gas-phase abstraction Ti(N(CH3)2)2Cl2 + O → Ti(CH3NCH2)(N(CH3)2)Cl2 + OH; ωB97X-D3(BJ); Hirshfeld charge on the Ti in the first product: 0.38 e; O-H distance (new bond in the second product): 0.98 Å; O-H Mayer bond order (new bond in the second product): 0.99; Hirshfeld charge on the O in the second product: -0.17 e